| Compound | Space group | Case | Functional | Remark | Overall reaction energy, normalised to the number of atoms removed [eV] |
|---|---|---|---|---|---|
| bulk ZrF4 | C2/c | etch reaction ZrF4(s) + 2 N2H4(g) → ZrF4(N2H4)2(g) | rev-vdW-DF2//r2SCAN+rVV10 | only r2SCAN+rVV10 has a lab check's verdict | -0.08 |
| m-ZrO2(-111) fluorinated to 18.0 F per nm² | - | reaction Zr* + 4 F* + CH4(g) → Zr vacancy + ZrF3(CH3)(g) + HF(g) at a top Zr atom (originally bonded to 6 F; already out on the surface, 6.4 Å from its lattice site), in a rebuilt form of the surface, 1.33 nm² cell | r2SCAN+rVV10 | this method missed its lab check on which materials etch; the surface has many rebuilt forms, and lower ones may exist; the surface is metastable, as it has a lower form | 4.92 |
| α-AlF3(01-12) plus one AlF3 unit | - | reaction Al* + 3 F* + DME(g) → AlF3(DME)(g) (DME = 1,2-dimethoxyethane) at the added Al atom (originally bonded to 5 F), 1.92 nm² cell | RPBE//r2SCAN+rVV10 | not checked against measurements | 0.91 |
| YF3(s) | Pnma | etch reaction YF3(s) + 2 CH3OH(g) → YF(OCH3)2(g) + 2 HF(g) | HSE06-D3(BJ)//r2SCAN+rVV10 | only r2SCAN+rVV10 has a lab check's verdict | 5.57 |
| GaF3(s) | R-3c | etch reaction GaF3(s) + THF(g) → GaF3(THF)(g) | r2SCAN+rVV10 | - | 1.40 |
| clean NiO(100) slab | - | reaction Ni* + 2 Htfac(g) → Ni vacancy holding 2 H + Ni(tfac)2(g) (tfac = trifluoroacetylacetonate) at a top Ni atom (originally bonded to 5 O), 1.38 nm² cell | RPBE//r2SCAN+rVV10 | r2SCAN+rVV10 missed its lab check on which materials etch; another spin state is close in energy | -0.42 |
| bulk ScF3 | Pm-3m | etch reaction ScF3(s) + Hacnac(g) → ScF2(acnac)(g) + HF(g) (acnac = 4-iminopent-2-en-2-olate) | r2SCAN+rVV10 | - | 3.16 |
| SnF4(s) | I4/mmm | etch reaction SnF4(s) + 2 NH3(g) → SnF4(NH3)2(g) | RPBE//r2SCAN+rVV10 | only r2SCAN+rVV10 has a lab check's verdict | -1.36 |
| LaCl3(10-10) facet | - | reaction La* + 3 Cl* + 3 HCOOH(g) → La vacancy + La(HCOO)3(g) + 3 HCl(g) at a top La atom (originally bonded to 8 Cl), 1.96 nm² cell | ωB97M-V//r2SCAN+rVV10 | r2SCAN+rVV10 missed its lab check on which materials etch | 4.98 |